Simulation summary

- monoclinic Li$_{7}$Mn$_{5}$O$_{12}$ (lithium manganese oxide) (space group P2/m, monoclinic), under biaxial strain of -1% in the (100) plane: r²SCAN (remark: doubtful: the run may have ended in a false, metastable or unconverged electronic or spin state) density of states within about 0.4 eV of the Fermi energy 0.413 states/eV per atom, spin polarization P close to the Fermi level 64.23 %, largest single-site spin moment (m$_{max}$) 3.695 μ_B